Within PW91, FePtNi (space group P3m1) (under biaxial strain of +2% in the (0001) plane, other dimensions fixed) is found to have a magnetic moment per atom of 1.3 μ_B/atom.
CoFe (space group P4/mmm) (on the lattice of CoPt) was studied in AM05, where its magnetic moment per atom equals 2.2 μ_B/atom. Experimentally, unstrained CoFe (Pm-3m) has a saturation moment per atom of 2.4 μB (nearly complete atomic order).
Within LDA, Mn5FeSn2 (space group Amm2) (under biaxial strain of +2.4% in the (010) plane, other dimensions fixed) is found to have a magnetic moment per atom of 1.7 μ_B/atom.
Within PBEsol, CoCu (space group P3m1) is found to have a magnetic moment per atom of 0.8 μ_B/atom.
AgSbCrO4 (space group Imma) was studied in r2SCAN, where its magnetic moment per atom equals 0.0 μ_B/atom.
K2OsCl4Br2 (space group Imm2) was studied in PBE, where its magnetic moment per atom equals 0.2 μ_B/atom.
L12 MnPt3 was studied in rev-vdW-DF2, where its magnetic moment per atom equals 1.0 μ_B/atom. When MnPt3 (Pm-3m) is measured, the saturation moment per atom is 1.01 μB (Cu3Au type, 0 K, ordered state).
ordered Sr0.75Ca0.25CrO3 (space group Pm) was studied in PBE+U, where its magnetic moment per atom equals 0.0 μ_B/atom.
MnBr2 (manganese dibromide) (space group C2/m) was studied in rev-vdW-DF2, where its magnetic moment per atom equals 0.0 μ_B/atom.
HfZrTi2Se8 (space group Pmm2) was studied in PBEsol, where its magnetic moment per atom equals 0.1 μ_B/atom.
Within PBE, RhCu (space group Pmma) (uniaxially strained by +2.4% along [010]) is found to have a magnetic moment per atom of 0.4 μ_B/atom.
Rb2FeP2O7 (space group P-42_1m) was studied in PBE+U, where its magnetic moment per atom equals 0.0 μ_B/atom.